At the vdW-DF3-opt1 level, NaAgCdSnO<sub>4</sub> (space group #82) shows a volume of 16.0 Å³/atom.

At the PET-MAD-S 1.6 (machine-learned potential) level, GaAlPN (space group #25) shows an elastic Debye temperature of 571.8 K.